Calculated properties

formula  space group  system  method  remark  configurational energy (Amm2 ordering taken as zero) [meV per atom]
Ga4As3Bi  P-43m  -  DFT (PBEsol)  -  -3.801
Ir₂Ti₄Si₃Ge  Imma  -  HSE06 hybrid DFT  doubtful: it includes the strain energy of another functional's geometry  3.821
Pb₃CdSSe₃  Imm2  Imm2 site ordering, fraction of unlike pairs = 50%  MS2  doubtful: it includes the strain energy of another functional's geometry  8.907
ordered Sn₀.₂₅Ge₀.₁₂₅Si₀.₆₂₅  P1  -  HSE12  doubtful: it includes the strain energy of another functional's geometry  5.888
W2Ru4IrPt  C2  C2 order  r2SCAN+D3(BJ)-ATM+SOC  doubtful: it includes the strain energy of another functional's geometry  -2.784
HgAg₂Yb₃Ge₃  Imm2  -  MS-PBEl  doubtful: it includes the strain energy of another functional's geometry  0.973
InAlGa₂Mn₂  Cm  -  BEEF-vdW  doubtful: it includes the strain energy of another functional's geometry  2.514
Au₂VNb₃  P1̄  -  DFT-LDA  doubtful: it includes the strain energy of another functional's geometry  1.814